First-principles data

At the PBE0-D3(BJ)//ωB97X-D3(BJ) level, the gas-phase dissociative electron attachment e⁻ + MnCp(CO)(CNMe) → MnCp(CO)⁻ + CNMe (CNMe: methyl isocyanide) (remark: not checked against measurements; a ground state's spin is unsure) shows an Eth (thermochemical, 0 K) of 0.54 eV.
According to harmonic transition-state theory on RPBE//rev-vdW-DF2, the reaction Ta(CH3)3Cl2* → Ta(CH3)2Cl2* + CH3* on Si-terminated TaSi2(10-12) precovered with 6.5 CH3 per nm² (1.53 nm² cell) (remark: the surface itself rearranges; the layer rearranges into a higher form than its reference, and a lower one may exist; may be too fast, as any rise to the separated fragments isn't counted) has a decadic logarithm of the reactive sticking coefficient at 300 °C in the absence of blocking by the layer of -45.2.
At the LC-ωPBE-D3(BJ)/SMD//B3LYP-D4 level, the aqueous reaction of water with the AlN model cluster AlF2(H2O)-NHAl(OH)2(H2O) that breaks the Al–N bond (pure-water hydrolysis, 3 explicit water molecules added) (remark: this method missed its lab check; the change with temperature is unreliable; the metal has fewer neighbors than in many solids, so may react far more easily than its film; the metal may hold too few waters; ωB97M-V's barriers on metals are below measured ones; forms with a further bridge, which can be much lower, were left out) shows a log10 k (Eyring, per bond, k in s⁻¹, 80 °C, pure water) of 3.7 and a log10 k (Eyring, per bond, k in s⁻¹, 160 °C, pure water) of 4.7.
According to ωB97M-V//ωB97X-D3(BJ), the gas-phase reaction MoH2Cp2 + SiH(NH2)3 → MoH3Cp + Si(NH2)3(cyclo[CHCHCHCHCH]) (second reactant: a molecular model of a hydride on nitride; surface modeled: silicon nitride) (remark: another of the model's groups binds in the highest saddle, which may lie too low) has an Eckart κ(T) at T = 100 °C for the highest TS of the reaction on the singlet surface of 1, an Eckart κ(T) at T = 200 °C for the highest TS of the reaction on the singlet surface of 1, an Eckart κ(T) at T = 300 °C for the highest TS of the reaction on the singlet surface of 1 and an Eckart κ(T) at T = 400 °C for the highest TS of the reaction on the singlet surface of 1.